DFT results

Q: What does mBEEF give for tetragonal KLi2SbS4 (space group I-42m, No. 121)?
A: The hole mass (harmonic mean over directions) is 2.828 m_e.